Computed values

Compound & Symmetry & Method & Unit-cell parameter a [angstrom] & Unit cell dimension b [angstrom] & Unit-cell parameter c [angstrom] & Crystal density [g/cm3] & Average nearest-neighbor distance ⟨d$_{NN}$⟩ [angstrom] & Average bond length from S to its 3 closest atoms [angstrom] & measured \\
\hline
PtS$_{2}$ & C2/m & rVV10 & 6.252 & 3.609 & 10.72 & 7.256 & 2.430 & 2.431 & PtS2 (P-3m1): density = 7.66 g/cm³ (298 K) \\